[DFT-r2SCAN] ZrMoCN (P3), neutral Mo vacancy (VMo) (6-fold site), 36-atom simulation cell, with respect to the elemental phases: E_form = 2.61 eV
[DFT-HSE06] TaTi2O6(11-20) surface (P-31m), 5.0-Å-thick slab: largest on-site spin moment = 0.348 μ_B
[DFT-r2SCAN] KGeVCl6(11-20) surface (P312), 13.0-Å-thick slab: specific surface energy = 0.10 J m⁻²
[DFT-r2SCAN] ZrInSb2(010) surface (Amm2), 4.0-Å-thick slab: average nearest-neighbor distance = 2.887 angstrom, film thickness (nucleus to nucleus) = 3.442 angstrom, minimum nearest-neighbour distance = 2.852 angstrom
[DFT-PBEsol] Zr5Pb3S (P63/mcm), B substituting for S, 1 in 4: substitution energy = 1.97 eV
[PBEsol+SOC] ScZnCrO4 (Imma), neutral Zn-on-Cr antisite, 28-atom cell (remark: doubtful: the moment doesn't fit the electron count, so bands are partly filled on this k-mesh): net spin magnetisation per cell = 2.475 μ_B, largest on-site spin moment = 2.601 μ_B, highest atom-resolved orbital moment m_L in absolute value = 0.072 μ_B
[TASK] Ta2VRu5 (Pbam), Ti incorporated on the vanadium sublattice (Ti_V), 1-in-4 replacement: density of electronic states g(E) within roughly 0.4 eV on either side of the Fermi level = 0.493 states/eV per atom
[WC] MgSc2Sn2 (P4/mbm), neutral Mg vacancy (VMg), 30-atom simulation cell, with respect to the elemental phases (remark: doubtful: it includes the strain energy of another functional's geometry): E_form = 1.37 eV